Simulation summary

r2SCAN+rVV10 gives C$_{15}$H$_{17}$N$_3$O$_4$S (P2$_1$) a volume of 9.2 Å³/atom.

r2SCAN+rVV10 gives BaYAuSe$_3$ (C2/m) a volume of 27.1 Å³/atom.